First-principles data

[HSE06@PBE] defect chalcopyrite mercury selenogallate: calculated direct band gap = 1.649 eV; vs experimental value: smallest direct gap = 1.95 eV (thiogallate, 300 K, optical)
[DFT (PBE)] ordered CsGeCl1.5Br1.5 [Cm]: wavenumber of the lowest-lying optical phonon at the Brillouin zone centre (negative if imaginary) = 23.49 cm-1
[DFT (PBE)] Lu2CoAl8 [P4/mmm], under 3 GPa: electronic density of states near the Fermi level (within about 0.4 eV) = 0.306 states/eV per atom
[DFT (PBEsol)] lithium gallium ditelluride (LiGaTe2), 2D sheet, in the unit cell of InGaTe2 (remark: doubtful): mean distance to the closest neighbouring atom = 2.705 Å, average of the 4 shortest interatomic distances from the Li site = 2.718 Å